Crystal & Symmetry & Theory & Energy of formation [eV/atom] & measured \\
\hline
Nd3TaO7 & Cmcm & r2SCAN+rVV10 & -3.6 & - \\
Ga2Ca5As6 & Pbam, no. 55 & r2SCAN+rVV10 & -1.1 & - \\
Mg6GeO8 & Fm-3m, no. 225 & HSE06+D3 & -2.7 & - \\
Ga11ZnCo4 & P2/m, no. 10 & PBEsol & -0.3 & - \\
GaCaP & Pnma, no. 62 & r2SCAN+rVV10 & -0.9 & - \\
Zn2Tm5Te2 & Cmce, no. 64 & r2SCAN+rVV10 & -0.8 & - \\
InZnAgTe3 & I-42d, no. 122 & r²SCAN & -0.4 & - \\
In2SrO4 & Fd-3m, no. 227 & r²SCAN & -2.2 & - \\
V13CaO18 & P1, no. 1 & r2SCAN+U & -2.4 & - \\
WSc2C2 & C2/c, no. 15 & r²SCAN & -0.6 & - \\
Ga2ZnCo & P42/mnm, no. 136 & r²SCAN & -0.2 & - \\
Ruddlesden-Popper Mo2Sr3O7 & - & r²SCAN & -2.7 & - \\
RbScF4 & Pmmn & r2SCAN+rVV10 & -3.9 & - \\
InCu2Er & Fm-3m, no. 225 & PBEsol & -0.4 & - \\
BeSiAsP & Cc & r²SCAN & -0.4 & - \\
Al2NdGe2 & P-3m1, no. 164 & vdW-DF-cx & -0.5 & - \\
kotulskite (PdTe) & P63/mmc & r²SCAN & -0.4 & formation enthalpy -37.7 kJ/mol (kotulskite, 298.15 K) \\
MgCaF4 & P21/c, no. 14 & r²SCAN & -4.0 & - \\
BiPd2Ba & Pmmn, no. 59 & r²SCAN & -0.7 & - \\
Fe4LuP2 & P42/mnm, no. 136 & PBEsol & -0.8 & - \\
MnGe & P213, no. 198 & r²SCAN & -0.1 & - \\
CuMg3O4 & Pm-3m & r2SCANh & -2.4 & - \\
laffittite (HgAgAsS3) & - & r2SCAN+rVV10 & -0.2 & - \\
B2 W0.5Mo0.5 & - & r²SCAN & 0.0 & - \\
Li4Co3Sn3Sb2O16 & Cm & r2SCAN+U & -1.8 & - \\
Sc2SeO6 & P212121, no. 19 & r²SCAN & -2.4 & - \\
Ta2BS & P63/mmc, no. 194 & r²SCAN & -0.9 & - \\
DyCsO2 & P63/mmc, no. 194 & r²SCAN & -2.9 & - \\
GaMnBiO5 & Pbam, no. 55 & r2SCAN+U & -1.8 & - \\
Sn2MgNa2S6 & C2/m, no. 12 & HSE06 & -0.9 & - \\
Pd4V2O9 & P-3c1 & r2SCAN+U & -1.2 & - \\
MoBi6O12 & R-3, no. 148 & r2SCAN+rVV10 & -1.5 & - \\